DFT results

At the DFT-PBEsol level, tetragonal Bi2PbZn (I-42d, tetragonal) (in the ZnSnBi2 lattice) (remark: without LO-TO splitting) shows a highest Γ-point phonon frequency of 183 1/cm. At the DFT-HSE06 level, RbAgO2 (Pmmm) (remark: without LO-TO splitting) shows a highest Γ-point phonon frequency of 590 1/cm. At the DFT-r2SCAN level, rhombohedral ordered Ga0.5In0.5S (R3m, rhombohedral) shows an enthalpy of formation of -0.51 eV atom⁻¹. According to rVV10, triclinic As2SnSe5 (P1, triclinic) has a bulk modulus K of 15 GPa. At the DFT-r2SCAN level, Na2GeMoN4 (I-4) shows a V/N of 14.1 A^3/atom. In the lab, BP (F-43m) shows a refractive index of 3.34 (at 458 nm, 298 K, Brewster angle). At the G0W0+BSE level, wurtzite boron phosphide shows an index of refraction n at a wavelength of 589 nm accounting for electron-hole attraction of 3.093. According to DFT-PBEsol, monoclinic Ni2CoBa6Ge3 (Cm, monoclinic) has an enthalpy of formation of -0.34 eV atom⁻¹. At the DFT-PBEsol level, cubic Cu4NbCd (F-43m, cubic) shows a V/N of 13.5 A^3/atom. At the r²SCAN+D4 level, ZnIn2Se4 (P-42m) (-1% biaxial strain in the (001) plane) shows a strain energy Es of 0.928 meV atom⁻¹ and a mean biaxial stress (tension positive) of -0.558 GPa. At the DFT-HSE06 level, orthorhombic Hg2MgSe3 (Cmc21, orthorhombic) shows a highest Γ-point phonon frequency of the simulation cell of 274.7 1/cm. According to DFT-PBEsol, trigonal ordered Mg0.5Zn0.5S (P3m1, trigonal) (uniaxial strain ε = +3% along [1-100]) has a lowest zone-centre optic mode frequency (negative when imaginary) of 73.37 1/cm, an orientation-averaged phonon thermal conductivity at 300 K of 13.96 W/m·K, a κL (⊥ c, 300 K) of 15.09 W/m·K, a phonon thermal conductivity along the c-axis at 300 K of 11.68 W/m·K and a Tr(κL)/3 at 300 K with zero isotopic mass variance of 14.49 W/m·K. According to DFT (LDA), tetragonal Co2LaB2 (I4/mmm, tetragonal) (external pressure of 3 GPa) has a V/N of 12.3 A^3/atom.